Simulation summary

At the DFT (LDA) level, TaNb2Co2Mo [Cmmm] shows a density of states within about 0.2 eV of the Fermi level of 0.886 states/eV per atom.
At the DFT (r2SCAN) level, Zn4LaCd [P4/mmm] shows a density of states within about 0.2 eV of the Fermi level of 0.378 states/eV per atom.